Computed values

Q: What does HSE12s give for the orthorhombic La<sub>5</sub>IrGa<sub>2</sub>(010) surface (Pbam, orthorhombic) (slab thickness = 12.1 Å)?
A: The calculated energy gap is 0.00 eV.

Task: estimate the r2SCAN+D3(BJ) result for orthorhombic BiNO<sub>4</sub> (Aem2, orthorhombic).
Answer: calculated energy gap 3.36 eV